Computed values

Formula & Case & Functional & Remark & Result \\
\hline
α-cristobalite SiO$_2$(101) with 4.9 Q3 silanols (single Si-OH) per nm² & reaction O-SiHMe2* + O3 → O-SiMe2(OOOH)* (oxidant's insertion; following O-H* + SiH2Me2 → O-SiHMe2* + H2; the grafted Si is bonded to one O of the surface), lateral cell area of 1.63 nm² & ωB97M-V//r2SCAN+rVV10 & not checked against measurements & adsorption energy of the reactant before it reacts (negative values mean binding) -0.32 eV; E(product) − E(separated reactants) -4.13 eV; reaction energy at the most stable site found, from separated reactants to product -4.32 eV \\
otherwise H-covered Si(001)-2×1 with rebonded SB steps & reaction SiCl4(g) → SiCl3* + Cl* (dissociative adsorption) at two neighbouring rebonded atoms at a step's foot (bare Si and bare Si), 4.73 nm² cell & RPBE//r2SCAN+rVV10 & not checked against measurements & adsorption energy of the reactant before it reacts (negative values mean binding) 0.23 eV; E(product) − E(separated reactants) -1.89 eV \\